1. gaseous SnF(hmds), name: (bis(trimethylsilyl)amido)fluorotin: ωB97M-V//ωB97X-D3(BJ) contribution of nitrogen 2p atomic orbitals to the molecular orbital that loses an electron on vertical ionization 59 %, contribution of carbon 2p atomic orbitals to the molecular orbital that loses an electron on vertical ionization 24 %, contribution of tin 5p atomic orbitals to the molecular orbital that loses an electron on vertical ionization 6 %, RMS radius of the orbital vacated by vertical ionization 2.0 Å
2. gaseous InCl2(iPr-amd), name: dichloro(N,N'-diisopropylacetamidinato)indium: ωB97M-V//ωB97X-D3(BJ) contribution of nitrogen 2p atomic orbitals to the molecular orbital that loses an electron on vertical ionization 86 %, contribution of carbon 2p atomic orbitals to the molecular orbital that loses an electron on vertical ionization 8 %, RMS radius of the orbital vacated by vertical ionization 1.9 Å
3. gaseous Mg(EtCp)(NH2), name: amido(ethylcyclopentadienyl)magnesium: ωB97M-V//ωB97X-D3(BJ) contribution of nitrogen 2p atomic orbitals to the molecular orbital that loses an electron on vertical ionization 62 %, contribution of carbon 2p atomic orbitals to the molecular orbital that loses an electron on vertical ionization 35 %, RMS radius of the orbital vacated by vertical ionization 2.3 Å
4. gaseous LaH(NMe2)2, name: bis(dimethylamido)hydridolanthanum: ωB97M-V//ωB97X-D3(BJ) contribution of nitrogen 2p atomic orbitals to the molecular orbital that loses an electron on vertical ionization 71 %, contribution of hydrogen 1s atomic orbitals to the molecular orbital that loses an electron on vertical ionization 18 %, contribution of lanthanum 5d atomic orbitals to the molecular orbital that loses an electron on vertical ionization 7 %, RMS radius of the orbital vacated by vertical ionization 1.8 Å
5. gaseous Mg(OH)(Me-amd), name: (N,N'-dimethylacetamidinato)(hydroxo)magnesium: ωB97M-V//ωB97X-D3(BJ) contribution of nitrogen 2p atomic orbitals to the molecular orbital that loses an electron on vertical ionization 87 %, contribution of hydrogen 1s atomic orbitals to the molecular orbital that loses an electron on vertical ionization 10 %, RMS radius of the orbital vacated by vertical ionization 1.8 Å